Compound  Case  Theory  Remark  Result
rhenium–mercury neutral-atom pair in isolation  lowest electronic state found, relative to the separate atoms  scalar-relativistic r2SCAN  not checked against measurements  interaction energy (1 Å apart) 333.8 eV; interaction energy (1.1 Å apart) 210.5 eV
aluminum–silver neutral-atom pair in isolation  lowest electronic state found, relative to the separate atoms  scalar-relativistic CCSD(T)  not checked against measurements  interaction energy (1.1 Å apart) 63.05 eV; interaction energy (1.2 Å apart) 39.59 eV; interaction energy (1.3 Å apart) 25.00 eV; interaction energy (1.4 Å apart) 15.65 eV; interaction energy (1.5 Å apart) 9.598 eV; interaction energy (1.6 Å apart) 5.594 eV
manganese–nickel neutral-atom pair in isolation  lowest electronic state found, relative to the separate atoms  scalar-relativistic MP2  not checked against measurements; less sure, as one determinant describes the pair poorly; far from CCSD(T), as second order isn't enough  interaction energy (1.4 Å apart) 7.563 eV
vanadium–ruthenium neutral-atom pair in isolation  lowest electronic state found, relative to the separate atoms  scalar-relativistic MP2  not checked against measurements; less sure, as one determinant describes the pair poorly; far from CCSD(T), as second order isn't enough  interaction energy (1.4 Å apart) 0.150 eV; interaction energy (1.6 Å apart) -7.820 eV
an isolated pair of neutral N and Cu atoms  lowest electronic state found, relative to the separate atoms  scalar-relativistic PBE0  not checked against measurements  interaction energy (0.4 Å apart) 814.6 eV; interaction energy (0.45 Å apart) 569.6 eV; interaction energy (0.5 Å apart) 401.1 eV; interaction energy (0.6 Å apart) 208.6 eV; interaction energy (0.7 Å apart) 116.0 eV; interaction energy (0.8 Å apart) 67.61 eV
lithium–platinum neutral-atom pair in isolation  lowest electronic state found, relative to the separate atoms  scalar-relativistic r2SCAN  not checked against measurements; lacks spin-orbit coupling, which matters here  interaction energy (0.7 Å apart) 123.7 eV; interaction energy (0.8 Å apart) 73.91 eV; interaction energy (0.9 Å apart) 44.48 eV; interaction energy (1 Å apart) 26.76 eV; interaction energy (1.1 Å apart) 16.00 eV; interaction energy (1.2 Å apart) 9.420 eV
nitrogen–barium neutral-atom pair in isolation  lowest electronic state found, relative to the separate atoms  scalar-relativistic CCSD(T)  not checked against measurements  interaction energy (1.2 Å apart) 22.80 eV; interaction energy (1.3 Å apart) 12.57 eV; interaction energy (1.4 Å apart) 6.430 eV; interaction energy (1.5 Å apart) 2.755 eV; interaction energy (1.6 Å apart) 0.551 eV; interaction energy (1.8 Å apart) -1.546 eV
boron–cesium neutral-atom pair in isolation  lowest electronic state found, relative to the separate atoms  scalar-relativistic ωB97M-V  not checked against measurements; the basis may hold a barely bound electron too tightly  interaction energy (0.15 Å apart) 9032.7 eV; interaction energy (0.45 Å apart) 820.4 eV
oxygen–cadmium neutral-atom pair in isolation  lowest electronic state found, relative to the separate atoms  scalar-relativistic LDA  not checked against measurements  interaction energy (1.1 Å apart) 30.96 eV; interaction energy (1.2 Å apart) 17.55 eV; interaction energy (1.3 Å apart) 9.139 eV; interaction energy (1.4 Å apart) 3.948 eV; interaction energy (1.5 Å apart) 0.843 eV; interaction energy (1.6 Å apart) -0.912 eV
isolated system of two neutral lithium atoms  lowest electronic state found, relative to the separate atoms  scalar-relativistic ωB97M-V  not checked against measurements  interaction energy (1.2 Å apart) 3.766 eV; interaction energy (1.3 Å apart) 2.904 eV; interaction energy (1.4 Å apart) 2.175 eV; interaction energy (1.5 Å apart) 1.544 eV; interaction energy (1.6 Å apart) 0.998 eV; interaction energy (1.8 Å apart) 0.148 eV
neon–bromine neutral-atom pair in isolation  lowest electronic state found, relative to the separate atoms  scalar-relativistic MP2  not checked against measurements  interaction energy (1 Å apart) 56.19 eV; interaction energy (1.1 Å apart) 36.40 eV; interaction energy (1.2 Å apart) 24.51 eV; interaction energy (1.3 Å apart) 17.04 eV; interaction energy (1.4 Å apart) 12.04 eV; interaction energy (1.5 Å apart) 8.523 eV
boron–barium neutral-atom pair in isolation  lowest electronic state found, relative to the separate atoms  scalar-relativistic CCSD(T)  not checked against measurements; less sure, as one determinant describes the pair poorly  interaction energy (2.2 Å apart) -0.483 eV
an isolated pair of neutral Pd and Te atoms  lowest electronic state found, relative to the separate atoms  scalar-relativistic ωB97M-V  not checked against measurements  interaction energy (1.4 Å apart) 44.85 eV; interaction energy (1.5 Å apart) 27.80 eV; interaction energy (1.6 Å apart) 16.78 eV; interaction energy (1.8 Å apart) 5.013 eV; interaction energy (2 Å apart) 0.203 eV; interaction energy (2.2 Å apart) -1.522 eV
chlorine–yttrium neutral-atom pair in isolation  lowest electronic state found, relative to the separate atoms  scalar-relativistic LDA  not checked against measurements  interaction energy (0.5 Å apart) 1241.7 eV; interaction energy (0.6 Å apart) 710.0 eV; interaction energy (0.7 Å apart) 442.3 eV; interaction energy (0.8 Å apart) 287.9 eV; interaction energy (0.9 Å apart) 188.5 eV; interaction energy (1 Å apart) 122.9 eV
helium–neon neutral-atom pair in isolation  lowest electronic state found, relative to the separate atoms  scalar-relativistic Hartree-Fock  the same calculation in r2SCAN missed its lab check on noble gases' repulsion below 80 eV  interaction energy (0.25 Å apart) 328.4 eV; interaction energy (0.3 Å apart) 217.3 eV; interaction energy (0.35 Å apart) 150.2 eV; interaction energy (0.4 Å apart) 108.4 eV; interaction energy (0.45 Å apart) 81.62 eV; interaction energy (0.5 Å apart) 64.18 eV
arsenic–bismuth neutral-atom pair in isolation  lowest electronic state found, relative to the separate atoms  scalar-relativistic CCSD(T)  not checked against measurements; lacks spin-orbit coupling, which matters here  interaction energy (1.8 Å apart) 4.532 eV; interaction energy (2 Å apart) -0.519 eV; interaction energy (2.2 Å apart) -2.430 eV
boron–silver neutral-atom pair in isolation  lowest electronic state found, relative to the separate atoms  scalar-relativistic r2SCAN  not checked against measurements  interaction energy (1.5 Å apart) 1.099 eV; interaction energy (1.6 Å apart) -0.305 eV; interaction energy (1.8 Å apart) -1.682 eV
krypton–xenon neutral-atom pair in isolation  lowest electronic state found, relative to the separate atoms  scalar-relativistic ωB97M-V  the same calculation in r2SCAN missed its lab check on noble gases' repulsion below 80 eV  interaction energy (2.2 Å apart) 6.958 eV; interaction energy (2.4 Å apart) 3.870 eV; interaction energy (2.6 Å apart) 2.100 eV; interaction energy (2.8 Å apart) 1.104 eV; interaction energy (3 Å apart) 0.555 eV; interaction energy (3.25 Å apart) 0.213 eV
an isolated pair of neutral Kr and Pd atoms  lowest electronic state found, relative to the separate atoms  scalar-relativistic PBE0  not checked against measurements  interaction energy (0.7 Å apart) 810.5 eV; interaction energy (0.8 Å apart) 500.1 eV; interaction energy (0.9 Å apart) 306.5 eV; interaction energy (1 Å apart) 188.1 eV; interaction energy (1.1 Å apart) 117.2 eV; interaction energy (1.2 Å apart) 74.22 eV
calcium–gallium neutral-atom pair in isolation  lowest electronic state found, relative to the separate atoms  scalar-relativistic ωB97M-V  not checked against measurements  interaction energy (0.2 Å apart) 11414.1 eV; interaction energy (0.25 Å apart) 6959.9 eV; interaction energy (0.3 Å apart) 4491.6 eV; interaction energy (0.35 Å apart) 3060.7 eV; interaction energy (0.4 Å apart) 2186.0 eV; interaction energy (0.45 Å apart) 1600.4 eV
an isolated pair of neutral Ge and Os atoms  lowest electronic state found, relative to the separate atoms  scalar-relativistic r2SCAN  not checked against measurements  interaction energy (0.8 Å apart) 482.0 eV; interaction energy (0.9 Å apart) 292.4 eV
zinc–arsenic neutral-atom pair in isolation  lowest electronic state found, relative to the separate atoms  scalar-relativistic Hartree-Fock  not checked against measurements  interaction energy (2 Å apart) 1.735 eV; interaction energy (2.2 Å apart) 0.646 eV; interaction energy (2.4 Å apart) 0.244 eV
an isolated pair of neutral P and La atoms  lowest electronic state found, relative to the separate atoms  scalar-relativistic r2SCAN  not checked against measurements; r2SCAN's free La atom has a configuration that isn't the lowest in CCSD(T)  interaction energy (1.6 Å apart) 10.67 eV; interaction energy (1.8 Å apart) 1.783 eV; interaction energy (2 Å apart) -2.293 eV; interaction energy (2.2 Å apart) -3.844 eV
fluorine–cobalt neutral-atom pair in isolation  lowest electronic state found, relative to the separate atoms  scalar-relativistic ωB97M-V  not checked against measurements  interaction energy (0.125 Å apart) 11667.8 eV; interaction energy (0.15 Å apart) 8422.4 eV; interaction energy (0.2 Å apart) 4773.5 eV; interaction energy (0.25 Å apart) 2965.9 eV; interaction energy (0.3 Å apart) 1983.7 eV; interaction energy (0.35 Å apart) 1385.8 eV
chlorine–barium neutral-atom pair in isolation  lowest electronic state found, relative to the separate atoms  scalar-relativistic ωB97M-V  not checked against measurements  interaction energy (0.6 Å apart) 959.1 eV; interaction energy (0.7 Å apart) 580.7 eV; interaction energy (0.8 Å apart) 377.8 eV; interaction energy (0.9 Å apart) 256.1 eV; interaction energy (1 Å apart) 176.8 eV; interaction energy (1.1 Å apart) 122.5 eV
rhodium–lutetium neutral-atom pair in isolation  lowest electronic state found, relative to the separate atoms  scalar-relativistic Hartree-Fock  not checked against measurements  interaction energy (0.35 Å apart) 10628.0 eV; interaction energy (0.4 Å apart) 7255.7 eV; interaction energy (0.45 Å apart) 5056.1 eV; interaction energy (0.5 Å apart) 3537.8 eV; interaction energy (0.6 Å apart) 1862.0 eV; interaction energy (0.7 Å apart) 1053.3 eV
fluorine–yttrium neutral-atom pair in isolation  lowest electronic state found, relative to the separate atoms  scalar-relativistic Hartree-Fock  not checked against measurements  interaction energy (1 Å apart) 49.44 eV; interaction energy (1.1 Å apart) 29.48 eV; interaction energy (1.2 Å apart) 16.91 eV; interaction energy (1.3 Å apart) 8.648 eV; interaction energy (1.4 Å apart) 3.122 eV; interaction energy (1.5 Å apart) -0.516 eV
neon–tin neutral-atom pair in isolation  lowest electronic state found, relative to the separate atoms  scalar-relativistic CCSD(T)  not checked against measurements  interaction energy (0.2 Å apart) 9132.6 eV; interaction energy (0.25 Å apart) 5617.9 eV; interaction energy (0.3 Å apart) 3700.5 eV; interaction energy (0.35 Å apart) 2581.8 eV; interaction energy (0.4 Å apart) 1857.9 eV; interaction energy (0.45 Å apart) 1348.1 eV
carbon–iodine neutral-atom pair in isolation  lowest electronic state found, relative to the separate atoms  scalar-relativistic CCSD(T)  not checked against measurements; less sure, as one determinant describes the pair poorly; the basis may hold a barely bound electron too tightly  interaction energy (0.15 Å apart) 10409.0 eV
platinum–mercury neutral-atom pair in isolation  lowest electronic state found, relative to the separate atoms  scalar-relativistic PBE0  not checked against measurements  interaction energy (0.45 Å apart) 8147.6 eV; interaction energy (0.5 Å apart) 5648.3 eV; interaction energy (0.6 Å apart) 2933.7 eV; interaction energy (0.7 Å apart) 1642.0 eV; interaction energy (0.8 Å apart) 958.9 eV; interaction energy (0.9 Å apart) 579.2 eV
ruthenium–platinum neutral-atom pair in isolation  lowest electronic state found, relative to the separate atoms  scalar-relativistic r2SCAN  not checked against measurements  interaction energy (0.4 Å apart) 7765.7 eV; interaction energy (0.45 Å apart) 5390.1 eV; interaction energy (0.5 Å apart) 3828.4 eV; interaction energy (0.6 Å apart) 2083.6 eV; interaction energy (0.7 Å apart) 1199.6 eV; interaction energy (0.8 Å apart) 699.8 eV
iron–rhodium neutral-atom pair in isolation  lowest electronic state found, relative to the separate atoms  scalar-relativistic MP2  not checked against measurements; far from CCSD(T), as second order isn't enough  interaction energy (1.2 Å apart) 33.17 eV; interaction energy (1.3 Å apart) 16.90 eV; interaction energy (1.4 Å apart) 7.300 eV; interaction energy (1.6 Å apart) 0.840 eV